Computed values

- KBrCl2 (R-3m): PET-OMAD-S (machine-learned potential) KBr3–KCl3 mixing energy (R-3m endmembers as reference) -71.55 meV atom⁻¹
- KBr2Cl (R-3m): rSCAN KBr3–KCl3 mixing energy (R-3m endmembers as reference) 65.99 meV atom⁻¹